Simulation summary

According to ωB97X-D3(BJ), gaseous Cu(acac)(OH2) (name: (acetylacetonato)(aqua)copper) has a minimum center–ligand bond length r(Cu–O) of 1.884 Å, a max. central atom-ligand distance d(Cu-O) of 2.134 Å, a smallest oxygen–copper–oxygen angle of 81 deg and a maximum bond angle θ(O-Cu-O) of 180 deg.

According to ωB97X-D3(BJ), gaseous Cu(acac)(N2)⁺ (doublet, cation of: (acetylacetonato)(dinitrogen)copper) has a minimum center–ligand bond length r(Cu–O) of 2.028 Å, a max. central atom-ligand distance d(Cu-O) of 2.039 Å, a distance from central Cu to ligand N of 1.910 Å, a min ∠N-Cu-O of 134 deg, a largest nitrogen–copper–oxygen bond angle of 137 deg and a ∠O–Cu–O of 89 deg.